Computed values

When BaMgAu2Si2 in P-3m1 is calculated with r2SCAN, the average DOS within approximately ±0.2 eV of the Fermi level is 0.403 states/eV per atom, the unscreened plasma energy averaged over polarisation directions is 4.601 eV, the ab-plane unscreened plasma frequency is 4.960 eV, the direction-averaged ρλ is 15.57 10⁻¹⁶ Ω m² and the resistivity–mean free path product in the basal plane is 14.15 10⁻¹⁶ Ω m².